DFT results

| Crystal | Space group | Functional | Volume [Å³ per atom] |
|---|---|---|---|
| monoclinic Li<sub>4</sub>SrLa<sub>15</sub>Co<sub>4</sub>O<sub>32</sub> | C2, monoclinic | r2SCAN+U | 13.0 |